First-principles data

| Compound | Symmetry | System | Method | Remark | Fluorine adsorption energy ΔE_ads per adatom (referenced to ½ F2, negative if favorable, without zero-point correction) [eV] |
|---|---|---|---|---|---|
| copper dialuminide (CuAl2) | No. 140 | freestanding 3.11-nm-thick (110)-oriented thin film, 29 atomic layers, both faces Al-terminated and cut 1.35 Å above the next Al layer, with 4.9 F atoms/nm² adsorbed in an ordered layer on the top face | PBEsol on rescaled r2SCAN geometries | not checked against measurements | -4.58 |
| TaP | I41md | free-standing 0.57 nm thick (001) film, 4 atomic layers, unlike faces with the top one Ta-terminated, with 9 F atoms/nm² adsorbed in an ordered layer on the top face | RPBE on rescaled r2SCAN geometries | not checked against measurements | -4.65 |